First-principles data

At the rev-vdW-DF2 level, an AbbA BccB-stacked parallel GaSe bilayer (stacking written from the bottom layer up, anion sites capitalized, field D/ε0 applied normal to the layers, positive toward the top, no relaxation in the field, top vacuum referenced to bottom vacuum after subtracting the applied potential ramp) (remark: not checked against measurements) shows a Δφ (D/ε0 = 2 V/nm) of 2723.4 mV.